First-principles data

With r²SCAN, we obtain for CaIrAlSi2 (calcium iridium aluminum silicide) (I-4m2, #119) a bulk resistivity times mean free path along the axis where the product is largest of 31.7 ×10⁻¹⁶ Ω m².